AM05 run on AlGa (R-3m), -1% biaxial strain in the (0001) plane finished: DOS within ~0.2 eV of EF = 0.395 states/eV per atom, mean Fermi speed = 14.10 10⁵ m/s
DFT (r2SCAN) run on AlBaCd2 (Cmcm) finished: DOS within ~0.2 eV of EF = 0.557 states/eV per atom
DFT (PBEsol) run on Cu4Nb2Ti3 (P-3m1) finished: DOS within ~0.2 eV of EF = 1.412 states/eV per atom, single-crystal elastic constant C11 = 204.1 GPa, single-crystal elastic constant C12 = 144.8 GPa, single-crystal elastic constant C13 = 120.9 GPa, single-crystal elastic constant C33 = 219.9 GPa, single-crystal elastic constant C44 = 24.41 GPa
TASK run on Ga4NSb3 (P3m1) finished: DOS within ~0.2 eV of EF = 0.118 states/eV per atom